First-principles data

LaNiMn₂N₃ [Immm] was studied in DFT (r2SCAN), where its heat of formation equals -0.77 eV/atom.

Ti₄FeC₅ [I4/m] was studied in DFT (r2SCAN), where its volume equals 9.8 A^3/atom.

Within hybrid DFT (HSE06), Cs₃NaRu₂O₈ [P3̄m1] is found to have a theoretical band gap Eg of 2.63 eV.

TaNbSi₂N₆ [Cm] was studied in DFT (r2SCAN), where its theoretical minimum direct band gap equals 1.11 eV.

Within DFT (r2SCAN), Ni₃Ga₂Ge [Pmma] is found to have a theoretical band gap Eg of 0.00 eV.

NiF₃ [C2/c] was studied in r2SCAN+U, where its max. atomic moment equals 1.00 μB, its volume magnetization μ0M equals 0.27 T, its magnitude of the spin polarisation of the Fermi-level density of states equals 100 % and its energy gain of the FM state over the most stable alternative spin configuration equals 6 meV per magnetic atom.

CrSn [R3] was studied in DFT (r2SCAN), where its heat of formation equals 0.19 eV/atom.

ZnNi₃S₄ [Pmn2₁] was studied in r2SCAN+rVV10, where its D_calc equals 5.05 g cm⁻³, its energy relative to competing phases equals 32 meV per atom and its cohesive energy Ec equals 4.18 eV/atom.

Zn2WO5 [C2] was studied in DFT (r2SCAN), where its heat of formation equals -1.98 eV/atom.

Within G0W0@HSE06 with spin-orbit coupling, rhombohedral Bi2Se3 [R-3m] is found to have a signed inversion gap at the G0W0 level (negative when bands are inverted) of 0.31 eV and an energy margin of the class assignment at the G0W0 level of 0.31 eV.

B20 MnSi [P213] was studied in DFT-PBEsol, where its G equals 152 GPa and its modulus of elasticity equals 368 GPa.

Within PBEsol+DMFT at 600 K with J = 0.55 eV and a fixed double counting, paramagnetic, Cr₃Ru₄Zn [Im3̄m] (j: 0.55, double counting: fixed, bands: pbesol, kelvin: 600) is found to have a DMFT-calculated electronic gap of the paramagnet of 0.0 eV, a m*/m_DFT from DMFT of 1.61, a DMFT-calculated electronic heat capacity coefficient per f.u. of 47.9 mJ/(mol K²), a largest persistent on-site moment along one axis in the paramagnetic DMFT solution of 0.87 μB and a largest DMFT instantaneous local moment m_inst along the spin quantisation axis of 2.11 μB.